Simulation summary

HfTeSCl2 in Cm, monoclinic was studied in B1WC, where its theoretical band gap equals 1.30 eV.